We ran DFT-PBE on V<sub>2</sub>Nb (space group Fd-3m) and found that its computed band gap is 0.00 eV.